Calculated properties

With r2SCAN+SOC, we obtain for n-type carriers in orthorhombic zirconium diphosphide (Pnma) (remark: The undoped crystal's own electrons and holes change the coefficient by 10 μV/K or more up to 10²¹ per cm³ at 300 K, up to 10²¹ at 600 K and up to 10²¹ at 900 K, and the second set's often at heavier doping and lower temperature too. Those values hang on the overlap, and on giving electrons and holes the same relaxation time. r2SCAN can close a real gap. HSE06 gives these bands no gap) a Seebeck coefficient at 900 K (doping 1e+18 per cm³) of -14 μV/K, a Seebeck coefficient at 900 K (doping 1e+19 per cm³) of -14 μV/K, a Seebeck coefficient at 900 K (doping 1e+20 per cm³) of -16 μV/K and a Seebeck coefficient at 900 K (doping 1e+21 per cm³) of -28 μV/K.

Calculations on ilmenite-type CuVO3 (R-3) with DFT (r2SCAN) yield a band edge's slope at 300 K (valence edge at a fixed lattice) of 0.13 meV/K, a band edge's zero point shift (valence edge at a fixed lattice) of 57 meV and a band edge's shift at 300 K (valence edge at a fixed lattice) of 80 meV.

With DFT (r2SCAN), we obtain for tetragonal MnMg2CaSe4 (I4/mmm) (300 K) a cubic forces at classical thermal displacements percent of harmonic of 21, a four phonon percent of heat carrying phonons scattering of 23 and a tunnelling percent of conductivity of 15.

With r2SCAN+rVV10 and r2SCAN, we obtain for ThNI (P4/nmm) an electron Frohlich coupling of 2.07, an electron polaron binding of 79 meV, an electron polaron mass of 1.2 m_e and a mean longitudinal polar phonon of 38 meV.

Calculations on SnInCuS4 thiospinel (Imma) with DFT (r2SCAN) yield a highest polar longitudinal frequency of 353 cm-1.

Calculations on orthorhombic ZrMnCuS4 (Imma) with DFT (r2SCAN) yield a rms displacement at 298 K (Cu, a) of 0.111 Å, a rms displacement at 298 K (Cu, b) of 0.110 Å, a rms displacement at 298 K (Cu, c) of 0.116 Å, a rms displacement at 298 K (Mn, a) of 0.100 Å, a rms displacement at 298 K (Mn, b) of 0.092 Å and a rms displacement at 298 K (Mn, c) of 0.094 Å.

Calculations on triclinic chromium(II) hydrazinium sulfate (P-1) with hybrid DFT (HSE06) yield an electronic permittivity of 2.58, a refractive index of 1.61, a birefringence of 0.033, a reflectance below the gap of 0.054 and an electronic polarisability of 17.5 Å³ per formula unit.

Calculations on tetragonal sodium octafluoroprotactinate(V) (I4/mmm) with DFT (r2SCAN) yield a strongest infrared line of 398 cm-1, a strongest infrared line's intensity of 903 km/mol, a total infrared intensity of 2636 km/mol and a highest polar longitudinal frequency of 516 cm-1.

Calculations on n-type carriers in rhombohedral Al3KCs2F12 (R-3m) with HSE06+SOC yield a highest power factor over relaxation time (300 K) of 2.9 ×10¹⁰ W/(m K² s), a highest power factor over relaxation time (600 K) of 8.2 ×10¹⁰ W/(m K² s) and a highest power factor over relaxation time (900 K) of 15 ×10¹⁰ W/(m K² s).

With r2SCAN+rVV10, we obtain for La3Pt3Bi4 (I-43d) a mean phonon frequency (La) of 95 cm-1, a mean phonon frequency (Pt) of 74 cm-1 and a mean phonon frequency (Bi) of 82 cm-1.

Calculations on Sm2(CN2)3 (C2/m) with DFT (r2SCAN) yield a rms displacement at 298 K (N, a) of 0.104 Å, a rms displacement at 298 K (N, b) of 0.113 Å and a rms displacement at 298 K (N, c) of 0.073 Å.

Calculations on monoclinic Al3YCaO7 (P2_1) with DFT (r2SCAN) yield a refractive indices for light polarised (at θ = 83° from z and φ = 180° from x) of 1.745, a refractive indices for light polarised (along b) of 1.756 and a refractive indices for light polarised (at θ = 7° from z and φ = 0° from x) of 1.757.

Calculations on monoclinic digallium pentatelluride (Cc) with r2SCAN+rVV10 and r2SCAN yield an electron Frohlich coupling of 0.782, an electron polaron binding of 10 meV, an electron polaron mass of 0.38 m_e, a hole Frohlich coupling of 1.04, a hole polaron binding of 14 meV and a hole polaron mass of 0.51 m_e.

Calculations on HgZnTe2 (R3m) (at 300 K) with r2SCAN+rVV10 yield a lattice thermal conductivity of 1.5 W/(m K), an isotopically pure lattice thermal conductivity of 1.5 W/(m K), a lattice thermal conductivity in 100 nm grains of 1.1 W/(m K), a lattice thermal diffusivity of 1.1 mm²/s, an isochoric heat capacity of 1.29 MJ/(m³ K) and a heat capacity weighted anharmonic linewidth percent of frequency of 5.2.

Calculations on monoclinic CaNb2O11P2 (C2/c) (600 K) with DFT (r2SCAN) yield a frequency below which heat is carried in 100 nm grains (50%) of 90 cm-1 and a frequency below which heat is carried in 100 nm grains (90%) of 725 cm-1.

Calculations on holes in Ca2TiO4 (Pnma) with r2SCAN+SOC yield a Seebeck coefficient at 300 K (doping 1e+18 per cm³) of 688 μV/K, a Seebeck coefficient at 300 K (doping 1e+19 per cm³) of 490 μV/K, a Seebeck coefficient at 300 K (doping 1e+20 per cm³) of 292 μV/K and a Seebeck coefficient at 300 K (doping 1e+21 per cm³) of 100 μV/K.